Al_In defect near the interface between amorphous Al2O3 and the amorphous In3GaZn2O8 beneath it, 3.1 Å into the amorphous In3GaZn2O8 from interface 1, at a site bonded to 4 O; TASK (remark: one site in one model; shallow levels aren't counted; includes a wider rearrangement of the stack); only stable charge state within the gap of amorphous In3GaZn2O8 0.00 e
zinc interstitial close to the amorphous HfO2/amorphous In3GaZn2O8 interface, 7.0 Å into the amorphous In3GaZn2O8 from interface 2, bonded to 4 O at charge +2; HISS (remark: one site in one model; shallow levels aren't counted); only stable charge state within the gap of amorphous In3GaZn2O8 2 e